DFT results

compound, symmetry, system, method, remark, result
LiCuCO3, No. 14, "point defect Cl_O, site 4e at 0.14 -0.0 0.32", HSE06, -, (+1/-1) transition level above the valence band 0.94 eV; (+1/-1) transition level below the conduction band 2.62 eV
Cu2CdGeTe2Se2, No. 5, "point defect H_i, in the growth that favours it most", r2SCAN+rVV10 with HSE06 band edges, further charges may be stable, formation energy E_f of the defect with charge +1 for a Fermi level at the top of the valence band 1.28 eV; formation energy E_f of the defect with charge -1 for a Fermi level at the top of the valence band 2.79 eV
ordered Hf0.5Zr1.5Ga(010), No. 42, "HfZr-terminated, with Zr beneath and, on the other side, Zr-terminated, with 2 Ga beneath", r²SCAN, -, surface energy γ̄ (mean of top and bottom surfaces) 2.05 J/m2; average tensile surface stress (τ11 + τ22)/2 1.6 N/m
InGaZnO4, No. 10, "(Ga_Zn–N_O) defect complex, an ordered alloy", r²SCAN, Ga_Zn–N_O(+4) may not be converged; the host may rearrange around N_O(+3); N_O(+3) may not be converged, association energy for Ga_Zn^+1 + N_O^+3 ⇌ (Ga_Zn–N_O)^+4 (energy cost of separating the pair) -1.33 eV
Li2Pt(IO3)6, No. 143, point defect Pt_i, r2SCAN with HSE06 band edges, further charges may be stable, no. of unpaired e⁻ (charge +4) 0.00; no. of unpaired e⁻ (charge +2) 0.00; no. of unpaired e⁻ (charge +1) 1; no. of unpaired e⁻ (charge 0) 0.00
galena (PbS), -, point defect Cl_S, HSE06, further charges may be stable, (+1/0) donor level above the valence band 0.81 eV; (+1/0) donor level below the conduction band 0.00 eV
CuAl0.25Ga0.75S2, I-42d, random alloy, HSE06, -, theoretical fundamental gap including spin–orbit effects 2.33 eV; theoretical bowing parameter b of the energy gap 0.31 eV
Ca2Ge7O16, No. 117, "point defect Al_Ge, site 4g at 0.37 0.87 0", HSE06, -, photoluminescence linewidth at 300 K for recombination of a conduction-band electron with the defect in charge state 0 0.78 eV
C6H4AgN5(021), No. 2, "terminated by 2 H (out of AgCNH2), with C2N (out of C3N2H), half a plane of N, half a plane of C, half a plane of N, CNH (out of C3N2H), AgCN (out of AgCNH2) and H beneath, from the bulk band edges", HSE06, -, IP 6.15 eV
YbNi2Ge2(001), No. 139, "Ge-terminated, with 2 Ni beneath", r²SCAN, -, workfunction 4.55 eV
SrPtIn6, P4/mmm, "(100) surface, ending in 4 In over SrPtIn2", r²SCAN, -, workfunction 4.25 eV
monoclinic ZrO2, -, (La_Zr–V_O) defect complex, PBE0, -, (+2/+1) double donor level above the valence band 0.63 eV; (+1/0) donor level above the valence band 4.32 eV; (0/-1) acceptor level above the valence band 4.90 eV; (-1/-2) double acceptor level above the valence band 5.53 eV
ordered In0.5Al0.5N, No. 33, point defect Mg_In, HSE06, further charges may be stable, (0/-1) acceptor level above the valence band 0.50 eV; (0/-1) acceptor level below the conduction band 2.27 eV
Sr2Co(BO3)2(11-2), No. 12, "O-terminated, with O and Sr beneath", r2SCAN+U, -, out-of-plane displacement of outer oxygen atoms (positive away from the slab centre) -0.42 Å
α-quartz SiO2, -, (C_O–Zr_Si) defect complex, PBE0, C_O–Zr_Si(-1) has rearranged away from the named sites, association energy for C_O^-1 + Zr_Si^0 ⇌ (C_O–Zr_Si)^-1 (energy cost of separating the pair) 0.52 eV
tetragonal antiperovskite Cr3AsN, -, "neutral point defect V_As, As-rich", r²SCAN, ends as Cr on As's site beside a vacancy of Cr, formation energy E_f 2.92 eV
BaAu2InSn(001), No. 129, "In-terminated, with 2 Au beneath", r²SCAN, -, workfunction 4.03 eV
AgInGeTe4, I-4, "In vacancy, in the growth that favours it most", r2SCAN+rVV10 with HSE06 band edges, further charges may be stable, defect formation energy at mid-gap 1.04 eV
MgZnTeSe, No. 160, "point defect Li_Zn, in the growth that favours it most", r2SCAN+rVV10 with HSE06 band edges, -, formation energy E_f of the defect with charge 0 for a Fermi level at the top of the valence band 1.17 eV; formation energy E_f of the defect with charge -1 for a Fermi level at the top of the valence band 1.28 eV
Ba3Al(BO3)3, No. 148, point defect V_B, r2SCAN with HSE06 band edges, -, (+2/+1) double donor level above the valence band 0.68 eV; (+2/+1) double donor level below the conduction band 5.67 eV; (+1/0) donor level above the valence band 1.77 eV; (+1/0) donor level below the conduction band 4.57 eV; (0/-1) acceptor level above the valence band 1.86 eV; (0/-1) acceptor level below the conduction band 4.48 eV
La2NiO4(101), No. 139, "O-terminated, with La beneath, from the bulk band edges", HSE06, -, IP 4.20 eV
zinc-blende ZnSe, -, "Zr interstitial migration, charge state +1, unpaired electrons: 3", RPA+ on HSE06's orbitals, "The search reached its limit of time before it had tried every likely hop, so a lower path is likelier than usual; If the spin changes on the way, to 1 unpaired electrons, the barrier in r2SCAN could be as low as 0.78 eV; this method missed its lab check", activation energy for 3D migration 1.66 eV
Ba3Si6O12N2(10-10), No. 147, "Si-terminated, with O beneath, from the bulk band edges", HSE06, -, conduction band minimum below the vacuum level 0.54 eV
RhSb2, P21/c, "(010) surface, ending in Sb over Rh", r²SCAN, -, average surface stress (fxx + fyy)/2 (positive in tension) -0.1 N/m